Computed values

When Rb1 S4 Tl1 Y2 in P$\bar{6}$m2 is calculated with PBEsol+SOC, the elastic Debye temperature is 267.8 K.
When SrLiIn4Pd2 in Immm is calculated with GGA-PBEsol, the elastic Debye temperature is 197.5 K.